AgAuB2O4 [C2, #5] | N12 (remark: doubtful: it includes the strain energy of another functional's geometry) | AgBO$_2$–AuBO$_2$ mixing energy (C2/c endmembers as reference): -15.08 meV per atom